Calculated properties

According to DFT-r2SCAN, Hf2(AsO4)2(SO4) [Cc] has an E_form of -2.2 eV atom⁻¹. According to DFT-r2SCAN, Sr5Ga2Sb [I4/mcm] has a N_4d(E_F) of Sr in states/(eV·Sr atom) of 0.33, a N_4s(E_F) of Ga in states/(eV·Ga atom) of 0.011, a N_4p(E_F) of Ga in states/(eV·Ga atom) of 0.51, a N_5s(E_F) of Sb in states/(eV·Sb atom) of 0.002 and a N_5p(E_F) of Sb in states/(eV·Sb atom) of 0.062.